Computed values

1. Al6C3N2 (#166), Si_Al center (next to 1 C and 3 N), substituted fraction x = 1/24: r²SCAN (remark: doubtful) net spin moment of the cell 0.125 μB, largest spin moment on one atom 0.004 μB
2. Mn3WO6 (#148), V_Mn^{0} center, 40 atoms per supercell: Hartree-Fock (remark: not the ground state) net spin moment of the cell 53 μB, largest spin moment on one atom 4.566 μB
3. Cr5BSi3 (#193), Ti_Cr center (8-fold site), substituted fraction x = 1/20: PBEsol (remark: doubtful) net spin moment of the cell 6.264 μB
4. Tl6SI4 (#128), V_Tl^{0} center (site 1 of 2), 44 atoms per supercell: r2SCAN+rVV10 (remark: doubtful) net spin moment of the cell 0.500 μB, largest spin moment on one atom 0.146 μB